[PBEsol] isolated W adatom on Ru(0001) with 25% Co in the top layer (remark: the added element's arrangement is assumed): d_min(adatom–Ru) at the lowest-energy adsorption site = 2.33 angstrom, perpendicular height over the clean surface's highest atom, in the most favorable site = 1.71 angstrom, net Bader charge at the lowest-energy adsorption site = 0.47 e, absolute value of the Hirshfeld-projected spin moment on the adatom, most stable site = 0.02 μ_B